Calculated properties

crystal & case & functional & remark & result \\
\hline
a bilayer of GaSe-type GaInTe2 (Te-Ga-In-Te from the bottom) in AbbA BaaB stacking & sites lettered from the bottom, anions in capitals & rev-vdW-DF2 & not checked against measurements; sensitive to the choice of valence shells & interlayer spacing between the facing atomic planes 3.365 Å \\
SnSSe(S-Sn-Se)/ZrS2 in AbC AbC stacking, SnSSe on top and its atoms listed from the bottom & sites lettered from the bottom, anions in capitals, strained to a common lattice & LDA & not checked against measurements & interlayer spacing between the facing atomic planes 2.740 Å; electrostatic potential step (vacuum above minus below) 215.7 mV; interlayer shear mode of rigid layers 21.1 cm-1; interlayer breathing mode of rigid layers 38.6 cm-1 \\
bilayer of GaSe-type GaInSe2 (Se-Ga-In-Se from the bottom) in AbbA BaaB stacking & sites lettered from the bottom, anions in capitals & optB86b-vdW & not checked against measurements; sensitive to the choice of valence shells & interlayer spacing between the facing atomic planes 3.148 Å \\
parallel heterobilayer of CdCl2 on ZrSe2 with AbC AbC stacking & sites lettered from the bottom, anions in capitals, strained to a common lattice & rev-vdW-DF2 & not checked against measurements; sensitive to the choice of valence shells & interlayer spacing between the facing atomic planes 3.018 Å \\